With r2SCAN, we obtain for Hf7O16W [Fm-3m, cubic] a density of 10.93 g/cm³, an energy above competing phases of 117 meV/atom and a cohesive energy of 7.55 eV/atom.
Calculations on Ba8La4NO11 [Pmm2, orthorhombic] with r2SCAN yield a density of 6.46 g/cm³, a cohesive energy of 5.57 eV/atom and a states at Fermi level of 0.238 per eV per atom.
Calculations on Ag7Sn [Fm-3m, cubic] with r²SCAN+rVV10 yield a density of 10.30 g/cm³, an energy above competing phases of 2 meV/atom, a cohesive energy of 3.20 eV/atom and a states at Fermi level of 0.20 per eV per atom.
Calculations on CdMn31N32 [I4/mmm, tetragonal] with r2SCAN yield a density of 6.31 g/cm³, an energy above competing phases of 31 meV/atom, a cohesive energy of 4.51 eV/atom and a states at Fermi level of 0.29 per eV per atom.
With r²SCANh, we obtain for YCu8Ga7O16 [C2/m] (no spin) a density of 6.15 g/cm³.
Calculations on FeSi-type RuSi [P213] with r2SCAN yield a density of 8.24 g/cm³, an energy above competing phases of -77 meV/atom and a cohesive energy of 6.14 eV/atom. When RuSi (P213) is measured, the density is 8.25 g/cm³ (FeSi type).
With r²SCAN+U, we obtain for alpha-ferrous sulphate [Cmcm, orthorhombic] a density of 3.61 g/cm³ and an energy above competing phases of -64 meV/atom. Experiment gives FeSO4 (Cmcm) a density of 3.65 g/cm³ (α, CrVO4 type, powder, X-ray density).
With r2SCAN, we obtain for Sb3ZnZr5 [P6_3/mcm, hexagonal] a density of 7.80 g/cm³, an energy above competing phases of -65 meV/atom, a cohesive energy of 4.99 eV/atom and a states at Fermi level of 0.42 per eV per atom.
With r²SCAN+rVV10, we obtain for CaPtSb [F-43m, cubic] a density of 8.32 g/cm³, an energy above competing phases of 142 meV/atom, a cohesive energy of 4.65 eV/atom and a states at Fermi level of 0.67 per eV per atom.
Calculations on AlCY [Cmcm, orthorhombic] with vdW-DF3-opt2 yield a density of 4.01 g/cm³, an energy above competing phases of 191 meV/atom and a states at Fermi level of 0.23 per eV per atom.
Calculations on As3Ni5Sr [Cmcm, orthorhombic] with r2SCAN yield a density of 7.51 g/cm³, an energy above competing phases of -63 meV/atom, a cohesive energy of 4.28 eV/atom and a states at Fermi level of 0.51 per eV per atom.
With r2SCAN, we obtain for Gd2ZrO5 [P21/c] a density of 7.28 g/cm³, an energy above competing phases of 37 meV/atom and a cohesive energy of 7.21 eV/atom.
Calculations on Hf2TiCo2Si3 [Cmcm] with r2SCAN yield a density of 8.65 g/cm³, an energy above competing phases of 23 meV/atom, a cohesive energy of 5.90 eV/atom and a states at Fermi level of 0.57 per eV per atom.
Calculations on Mg5ZnO6 [C2/m] with r2SCAN yield a density of 4.18 g/cm³, an energy above competing phases of 15 meV/atom and a cohesive energy of 4.99 eV/atom.
With r2SCAN, we obtain for La6Mg23Sb [Fm-3m] a density of 3.16 g/cm³, an energy above competing phases of -7 meV/atom, a cohesive energy of 2.41 eV/atom and a states at Fermi level of 0.63 per eV per atom.
With r2SCAN, we obtain for GaPtZn [Pnma, orthorhombic] a density of 11.99 g/cm³, an energy above competing phases of 18 meV/atom, a cohesive energy of 3.88 eV/atom and a states at Fermi level of 0.23 per eV per atom.